formula & space group & theory & electronic permittivity by r2SCAN \\
\hline
sulvanite Cu3NbTe4 & P-43m & r²SCAN & 8.97 \\